Computed values

compound, space group, system, method, result
cubic BaSnO3, Pm-3m, "Sr substituting for Ba, 1 in 8", DFT (PBE), lattice constant a 4.173 Å; mean distance from the doped site to its 12 nearest neighbours 2.916 Å; change in volume per atom -0.646 %
monoclinic H2KO3PTe, Cm, -, DFT (r2SCAN), lattice constant a 6.695 Å; lattice constant b 6.445 Å; lattice constant c 6.441 Å